DFT results

* am-InGaZnO₄, O atom (bonded to 3 In and 1 Zn; 2.61 Å from the defect) at an O vacancy (charge 0; the missing O was bonded to 3 In and 1 Ga; nearest metals Ga at 1.4 Å, In at 1.9 Å, In at 2.2 Å, In at 2.6 Å and Ga at 3.4 Å): DFT-r2SCAN (remark: not checked against measurements; a learned potential made the glass; with the core hole its sign may differ) O 1s BE shift (initial state only) vs. mean O BE of the defect-free film 0.31 eV, O 1s binding energy shift without final-state effects, relative to the same atom in the absence of the defect 0.19 eV